Computed values

At the HSE12s level, HfZrS₄ (#12) shows a computed bandgap of 1.6 eV.